Calculated properties

| crystal | symmetry | method | result |
|---|---|---|---|
| monoclinic RbNaRe2O8 | C2/m | r2SCAN shifted to the HSE06 gap | static refractive index n(0) 1.82; ε∞ 3.30; refractive index at 589 nm 1.85; Δn(λ → ∞) 0.021; birefringence Δn at 589 nm 0.023; Abbe coefficient 32 |
| CuReF6 | Cc | r²SCAN | magnetic moment per atom 0.25 μB per atom |
| tetragonal SrFe2P2 | I4/mmm | r²SCAN | plasma frequency 1.20 eV; rms electron group velocity at EF 2.57 ×10⁵ m/s; product of resistivity and mean free path 101 ×10⁻¹⁶ Ω m²; ħω_p,min 1.09 eV; largest principal plasma frequency 1.39 eV; resistivity × MFP along the best axis 99.0 ×10⁻¹⁶ Ω m² |
| tetragonal BaIr4Ge6 | I-42m | r²SCAN | DOS(EF) (with SOC) 0.20 per eV per atom |
| monoclinic Co5Si | C2/m | r2SCAN + SOC | magnetocrystalline anisotropy constant 0.41 MJ/m³; magnetic anisotropy energy (MAE) 0.033 meV per magnetic atom; μ₀H_K 0.68 T; magnetic hardness parameter 0.47; upper bound on (BH)_max 449 kJ/m³; spin part of the magnetisation 1.51 T |
| BaPdCuGe2 | I-4m2 | r²SCAN | D_calc 7.06 g cm⁻³ |
| CuZnF4 | Cmmm | r²SCAN | magnetic moment per atom 0.00 μB per atom |
| orthorhombic La4AgSiN | Cmcm | r²SCAN | elastic stiffness constant C44 17.4 GPa; elastic stiffness constant C55 44.1 GPa; elastic stiffness constant C66 14.3 GPa |
| rhombohedral K4IO6 | R-3c | r²SCAN | V/N 17.8 A^3/atom |
| tetragonal Cd2SiS4 | I-42m | r2SCAN+rVV10 | Pugh's ratio B/G 2.65; longitudinal sound velocity 3.95 km s⁻¹; transverse elastic wave velocity vt 1.98 km s⁻¹; Debye sound velocity vD 2.22 km s⁻¹; Debye temp. 229 K; κ_min 0.53 W/(m K) |
| triclinic ZnMnP2O7 | P-1 | r2SCAN+U | valence-band separation Ev1 − Ev2 within the VBM spin channel 0.07 eV |
| MgMnGaO4 | P4122 | r2SCAN+U | elastic stiffness constant C11 349 GPa; elastic stiffness constant C12 90.6 GPa; elastic stiffness constant C13 126 GPa; elastic stiffness constant C33 239 GPa; elastic stiffness constant C44 100 GPa; elastic stiffness constant C66 59.8 GPa |
| CsTh2(PO4)3 | C2/c | r²SCAN | Vzz at the Cs nucleus 11.0 ×10²¹ V/m²; asymmetry parameter of the electric field gradient at Cs 0.23; abs(CQ) for Cs 0.909 MHz; highest NQR transition frequency for Cs 0.194 MHz; Vzz at the Th nucleus -22.6 ×10²¹ V/m²; asymmetry parameter of the electric field gradient at Th 0.07 |
| SrBi6O4(PO4)4 | P-1 | HSE06 | calculated band gap 4.93 eV |
| rhombohedral MgAl2SnO6 | R3 | r²SCAN | energy above the ground-state hull 69 meV per atom; cohesive energy 5.69 eV/atom; D_calc 5.01 g cm⁻³; DFT+SOC formation energy -2.768 eV/atom |
| Ca3MgTe4 | P4/mmm | r2SCAN+rVV10 | enthalpy of formation -1.67 eV/atom |
| tetragonal La2RuPt3P4 | P-4m2 | r²SCAN | magnitude of the Ru spin magnetic moment with spin-orbit coupling 0.52 Bohr magnetons |
| Ba2Rh3PdBi4 | P-4m2 | r2SCAN+rVV10 | abs(CQ) for Pd 66.2 MHz; highest NQR transition frequency for Pd 19.9 MHz |
| orthorhombic Rb2TlAlAs2 | Ibam | r2SCAN+rVV10 | distance between the nearest aluminum and arsenic atoms 2.53 Å; distance between the nearest thallium and arsenic atoms 3.25 Å; distance between the nearest rubidium and arsenic atoms 3.48 Å |
| tetragonal manganese orthovanadate | I-4 | r2SCAN+U | calculated band gap 1.90 eV |
| tetragonal Zr2MnIr3Si4 | P-4m2 | r²SCAN | average Bader volume of Zr 14.0 Å³; average Bader volume of Mn 11.3 Å³; average Bader volume of Ir 24.4 Å³; average Bader volume of Si 10.9 Å³ |
| SrCeGe2O7 | C2 | r²SCAN | Vzz at the Ge nucleus 5.67 ×10²¹ V/m²; asymmetry parameter of the electric field gradient at Ge 0.53; abs(CQ) for Ge 26.8 MHz; highest NQR transition frequency for Ge 4.37 MHz |
| triclinic manganese(III) carbonate | P1 | r2SCAN+U | distance between the nearest carbon and oxygen atoms 1.25 Å; distance between the nearest manganese and oxygen atoms 1.89 Å |
| monoclinic Ni2ZnB | C2/m | r²SCAN | elastic stiffness constant C11 354 GPa; elastic stiffness constant C12 156 GPa; elastic stiffness constant C13 113 GPa; elastic stiffness constant C22 223 GPa; elastic stiffness constant C23 174 GPa; elastic stiffness constant C33 283 GPa |